SOCl2 on α-quartz SiO2(0001) with 9.7 geminal silanols per nm², 0.70 intact molecules per nm² / r2SCAN+rVV10 / deformation energy of the surface: 0.02 eV / ΔE_def of the adsorbate: 0.00 eV / interaction energy (E_int) of the distorted fragments, adsorbate and surface: -0.41 eV / nonlocal correlation contribution to the adsorption energy (dispersion): -0.20 eV / change in zero-point energy upon adsorption: 0.02 eV / highest-frequency harmonic mode of the adsorbate: 1244 1/cm